Calculated properties

1. TeO2 with an amorphous structure, reaction Te-O + NH3 → Te-NH2 + H-O of one molecule with one Te-O bond, in the product state after cleavage of one typical Te–O bond (length 1.99 Å, Te–O–Te angle 126°, Te center bound to 4 O, departing O to 2 Te): r²SCAN+rVV10 (remark: a learned potential made the glass; other bonds change too) net Bader charge of the tellurium atom under attack 2.22 e, Bader charge on the leaving O atom -1.25 e, Bader charge of the nitrogen from the molecule -1.30 e, partial charge (Bader) on the transferred H 0.65 e